{"formula": "non-crystalline Si36Ge8Se56", "xc": "r2SCAN+rVV10", "remark": "a learned potential made the glass", "electronic dielectric constant": 6.15, "static dielectric constant": 8.17}
{"formula": "amorphous La53Al31Ti16 oxide", "xc": "r2SCAN+rVV10", "remark": "a learned potential made the glass", "electronic dielectric constant": 3.87, "static dielectric constant": 20.1}
{"formula": "amorphous Si52Li23B16La9 oxide", "xc": "r2SCAN+rVV10", "remark": "a learned potential made the glass", "electronic dielectric constant": 2.53, "static dielectric constant": 6.84}
{"formula": "non-crystalline Sb41Te59", "xc": "r2SCAN+rVV10", "remark": "a learned potential made the glass", "electronic dielectric constant": 19.8, "static dielectric constant": 49.2}
{"formula": "amorphous Nb36Ti36Ta28 oxide", "xc": "r2SCAN+rVV10", "remark": "a learned potential made the glass", "electronic dielectric constant": 4.75, "static dielectric constant": 23.6}
{"formula": "non-crystalline Si0.92B0.08O0.603N0.905", "xc": "r2SCAN+rVV10", "remark": "a learned potential made the glass", "electronic dielectric constant": 3.32, "static dielectric constant": 6.43}
{"formula": "non-crystalline Si0.78Zr0.22O0.706N0.863", "xc": "r2SCAN+rVV10", "remark": "a learned potential made the glass", "electronic dielectric constant": 3.85, "static dielectric constant": 9.26}
{"formula": "non-crystalline 38.9B2O3-31.9SiO2-29.2CaO (mol%)", "xc": "r2SCAN+rVV10", "remark": "a learned potential made the glass; the cells have voids", "electronic dielectric constant": 2.44, "static dielectric constant": 5.73}
{"formula": "non-crystalline 57.5Al2O3-42.5GeO2 (mol%)", "xc": "r2SCAN+rVV10", "remark": "a learned potential made the glass", "electronic dielectric constant": 2.94, "static dielectric constant": 9.31}
{"formula": "amorphous Al84Zr16 oxide", "xc": "r2SCAN+rVV10", "remark": "a learned potential made the glass", "electronic dielectric constant": 3.17, "static dielectric constant": 10.5}
{"formula": "non-crystalline Ge25Sb15Se60", "xc": "r2SCAN+rVV10", "remark": "a learned potential made the glass", "electronic dielectric constant": 8.70, "static dielectric constant": 17.1}
{"formula": "non-crystalline Sb36As14Se50", "xc": "r2SCAN+rVV10", "remark": "a learned potential made the glass", "electronic dielectric constant": 11.1, "static dielectric constant": 28.3}
{"formula": "non-crystalline 33.3La2O3-66.7SrO (mol%)", "xc": "r2SCAN+rVV10", "remark": "a learned potential made the glass", "electronic dielectric constant": 3.77, "static dielectric constant": 19.8}
{"formula": "non-crystalline 80ZnO-12SnO2-8HfO2 (mol%)", "xc": "r2SCAN+rVV10", "remark": "a learned potential made the glass", "electronic dielectric constant": 4.22, "static dielectric constant": 14.9}
{"formula": "non-crystalline Si0.95Al0.05O0.752N0.815", "xc": "r2SCAN+rVV10", "remark": "a learned potential made the glass", "electronic dielectric constant": 3.20, "static dielectric constant": 6.42}
{"formula": "non-crystalline Al25Ti12.5O62.5", "xc": "r2SCAN+rVV10", "remark": "a learned potential made the glass", "electronic dielectric constant": 3.70, "static dielectric constant": 14.6}
{"formula": "amorphous As26Ge14S60", "xc": "r2SCAN+rVV10", "remark": "a learned potential made the glass", "electronic dielectric constant": 5.41, "static dielectric constant": 7.96}
{"formula": "non-crystalline 57.5Ta2O5-42.5TiO2 (mol%)", "xc": "r2SCAN+rVV10", "remark": "a learned potential made the glass", "electronic dielectric constant": 4.64, "static dielectric constant": 23.1}
{"formula": "non-crystalline Si50N39H11 (2.552 g/cm3)", "xc": "r2SCAN+rVV10", "remark": "a learned potential made the glass", "electronic dielectric constant": 6.46, "static dielectric constant": 9.74}
{"formula": "non-crystalline 70.7HfO2-20.7TiO2-8.7La2O3 (mol%)", "xc": "r2SCAN+rVV10", "remark": "a learned potential made the glass", "electronic dielectric constant": 4.51, "static dielectric constant": 21.8}
{"formula": "non-crystalline 77.8HfO2-6.7Ta2O5-11.1ZrO2-4.4La2O3 (mol%)", "xc": "r2SCAN+rVV10", "remark": "a learned potential made the glass", "electronic dielectric constant": 4.45, "static dielectric constant": 21.1}
{"formula": "amorphous Si61Al27B12 oxynitride with 14% N", "xc": "r2SCAN+rVV10", "remark": "a learned potential made the glass", "electronic dielectric constant": 2.45, "static dielectric constant": 4.88}
{"formula": "non-crystalline 10SiO2·90TeO2", "xc": "r2SCAN+rVV10", "remark": "a learned potential made the glass", "electronic dielectric constant": 4.48, "static dielectric constant": 25.6}
{"formula": "amorphous Ti85La10Zr5 oxide", "xc": "r2SCAN+rVV10", "remark": "a learned potential made the glass", "electronic dielectric constant": 5.48, "static dielectric constant": 33.3}